Calculated properties

| formula | symmetry | functional | result |
|---|---|---|---|
| Ba4Ag2Mn2O2(AsO3)(AsO4)3 | P1 | r2SCAN+U | n(As 4s) per atom summed over filled states 0.7; barycentre of the filled part of the As 4s band referenced to the valence band edge Ev -8.85 eV; n(As 4p) per atom summed over filled states 1.4; barycentre of the filled part of the As 4p band referenced to the valence band edge Ev -5.28 eV; n(O 2p) per atom summed over filled states 5.1; barycentre of the filled part of the O 2p band referenced to the valence band edge Ev -3.51 eV |
| Na2LiFeN2 | Ibam | r2SCAN+rVV10 | n(Fe 3d) per atom summed over filled states 6.2; occupied Fe 3d band centre relative to EF -3.78 eV; n(N 2p) per atom summed over filled states 4.4; occupied N 2p band centre relative to EF -3.65 eV |
| Ti6NbAl5 | Cmmm | r2SCAN meta-GGA | n(Ti 3d) per atom summed over filled states 3.0; occupied Ti 3d band centre relative to EF -1.67 eV; n(Nb 4d) per atom summed over filled states 4.5; occupied Nb 4d band centre relative to EF -1.71 eV; n(Al 3p) per atom summed over filled states 2.4; occupied Al 3p band centre relative to EF -2.94 eV |
| AgZn7Al12 | R-3 | r2SCAN meta-GGA | n(Ag 4d) per atom summed over filled states 9.8; occupied Ag 4d band centre relative to EF -5.69 eV; n(Zn 3d) per atom summed over filled states 9.9; occupied Zn 3d band centre relative to EF -8.04 eV; n(Al 3p) per atom summed over filled states 2.4; occupied Al 3p band centre relative to EF -4.37 eV |
| TaV5C4 | C2/m | r2SCAN meta-GGA | n(Ta 5d) per atom summed over filled states 3.8; n(V 3d) per atom summed over filled states 3.8; occupied V 3d band centre relative to EF -2.51 eV; n(C 2p) per atom summed over filled states 3.3; occupied C 2p band centre relative to EF -4.64 eV |
| Ti4Rh5Ga | P4/mmm | r2SCAN meta-GGA | n(Ga 4p) per atom summed over filled states 2.2; occupied Ga 4p band centre relative to EF -4.35 eV |
| C14H13N4O6V | P-1 | r2SCAN+rVV10 | n(V 3d) per atom summed over filled states 3.0; barycentre of the filled part of the V 3d band referenced to the valence band edge Ev -4.25 eV; n(C 2p) per atom summed over filled states 2.7; barycentre of the filled part of the C 2p band referenced to the valence band edge Ev -5.40 eV; n(O 2p) per atom summed over filled states 4.5; barycentre of the filled part of the O 2p band referenced to the valence band edge Ev -4.09 eV |
| Fe3Ni2 | R-3m | r2SCAN meta-GGA | n(Fe 3d) per atom summed over filled states 6.7; occupied Fe 3d band centre relative to EF -2.89 eV; n(Ni 3d) per atom summed over filled states 8.8; occupied Ni 3d band centre relative to EF -2.36 eV |
| TiVRhIn | F-43m | r2SCAN meta-GGA | n(Ti 3d) per atom summed over filled states 2.8; barycentre of the filled part of the Ti 3d band referenced to the valence band edge Ev -2.37 eV; n(V 3d) per atom summed over filled states 3.9; barycentre of the filled part of the V 3d band referenced to the valence band edge Ev -2.02 eV; n(Rh 4d) per atom summed over filled states 8.3; barycentre of the filled part of the Rh 4d band referenced to the valence band edge Ev -3.24 eV |
| Y7SbP5 | Cmcm | r2SCAN+rVV10 | n(Y 4d) per atom summed over filled states 2.0; n(Sb 5s) per atom summed over filled states 1.5; occupied Sb 5s band centre relative to EF -9.73 eV; n(Sb 5p) per atom summed over filled states 3.9; occupied Sb 5p band centre relative to EF -2.91 eV; n(P 3p) per atom summed over filled states 4.0 |
| Sc6AgIn5 | Cmmm | r2SCAN meta-GGA | n(In 5p) per atom summed over filled states 2.5; occupied In 5p band centre relative to EF -2.43 eV |
| Rh2Pd2Pt3 | C2/m | r2SCAN meta-GGA | n(Rh 4d) per atom summed over filled states 8.1; occupied Rh 4d band centre relative to EF -2.72 eV; n(Pd 4d) per atom summed over filled states 9.2; occupied Pd 4d band centre relative to EF -3.04 eV; n(Pt 5d) per atom summed over filled states 8.9; occupied Pt 5d band centre relative to EF -3.40 eV |
| Rb2PbGeBr6 | P21/c | r2SCAN+rVV10 | n(Rb 4p) per atom summed over filled states 6.0; barycentre of the filled part of the Rb 4p band referenced to the valence band edge Ev -10.55 eV; n(Pb 6s) per atom summed over filled states 1.9; barycentre of the filled part of the Pb 6s band referenced to the valence band edge Ev -7.47 eV; n(Pb 6p) per atom summed over filled states 1.4; n(Ge 4s) per atom summed over filled states 1.9 |
| CaLaPdGa | F-43m | r2SCAN meta-GGA | n(Ga 4s) per atom summed over filled states 1.4; occupied Ga 4s band centre relative to EF -5.95 eV; n(Ga 4p) per atom summed over filled states 2.4; occupied Ga 4p band centre relative to EF -1.37 eV |
| LaY4Te5 | Immm | r2SCAN+rVV10 | n(La 5d) per atom summed over filled states 2.4; n(La 4f) per atom summed over filled states 0.2; occupied La 4f band centre relative to EF -1.96 eV; n(Y 4d) per atom summed over filled states 2.2; n(Te 5s) per atom summed over filled states 1.6; occupied Te 5s band centre relative to EF -12.83 eV |
| Fe3Pd4Pt | Pmma | r2SCAN meta-GGA | n(Fe 3d) per atom summed over filled states 6.5; occupied Fe 3d band centre relative to EF -3.44 eV; n(Pd 4d) per atom summed over filled states 9.3; occupied Pd 4d band centre relative to EF -3.31 eV; n(Pt 5d) per atom summed over filled states 9.1; occupied Pt 5d band centre relative to EF -3.46 eV |